Formula & Symmetry & Case & Method & Remark & Result \\
\hline
V adatom on porous free-standing graphene lacking one six-atom ring, the 6 dangling-bond edge atoms each capped by one F & - & where it lands & r2SCAN+rVV10 & - & Bader charge of V 1.09 e; Hirshfeld spin moment of V 2.88 μB; total magnetic moment 3 μB; nearest-neighbour V–C distance 1.93 Å; nearest-neighbour V–F distance 2.10 Å \\
Si₂Zr & #63 & migration of the vanadium interstitial, axes c < a < b & r2SCAN & - & q_Bader(V) at the transition state 0.58 e; μ(V) at the transition state 1.32 μB; V_rel (saddle point) 17.1 Å^3; closest V-Si contact in the saddle-point configuration 2.37 Å; closest V-Zr contact in the saddle-point configuration 2.69 Å \\
Mo2C & Pbcn & interstitial V & r2SCAN & - & Bader charge on V 0.87 e; V site moment, m(V) 0 μB; trace of the relaxation volume tensor 12.2 Å^3; shortest V-C interatomic distance 2.20 Å; shortest V-Mo interatomic distance 2.27 Å \\
Si₂Ti & #63 & interstitial vanadium atom & r2SCAN & - & Bader charge on V 0.22 e; V site moment, m(V) 0 μB; trace of the relaxation volume tensor 25.8 Å^3; shortest V-Si interatomic distance 2.21 Å; shortest V-Ti interatomic distance 2.59 Å \\
RuSi & #221 & vanadium at the silicon position & r2SCAN & - & Bader charge on V 1.23 e; V site moment, m(V) 1.02 μB; trace of the relaxation volume tensor 1.8 Å^3; shortest V-Ru interatomic distance 2.54 Å; shortest V-Si interatomic distance 2.90 Å \\
NiSi2 & Fm-3m & V on Ni's site & r2SCAN & - & Bader charge on V 0.67 e; V site moment, m(V) 1.08 μB; trace of the relaxation volume tensor 5.0 Å^3; shortest V-Si interatomic distance 2.40 Å \\
V atom dissolved interstitially in amorphous ZrB₂ & - & relaxed from the largest voids, mean over sites & r2SCAN & a learned potential made the glass & electrons lost by V at its resting site (Bader analysis) 0.70 e; Bader volume of V at rest 11.5 Å^3; V magnetic moment at the energy minimum 0.6 μB; first-neighbour distance of the V atom at its local energy minimum 2.14 Å \\